First-principles data

Crystal & Space group & Theory & Remark & Energy of mixing from CaO and CaSe in the Fm-3m structure [meV/atom] \\
\hline
Ca₂SeO & No. 123 & LDA & doubtful: the cell and its end members may not have kept one structure & 438.1 \\